First-principles data

r2SCAN run on Cd3Mg3Se8Zn2 (#81), substitutional Hg on the Cd site (Hg_Cd) (site 2 of 2), 1 in 6 finished: substitutional energy = 1.05 eV
HSE06 run on Ti8AlSb2 (C2/m), (110) surface, 11.8 Å film finished: theoretical energy band gap = 0.00 eV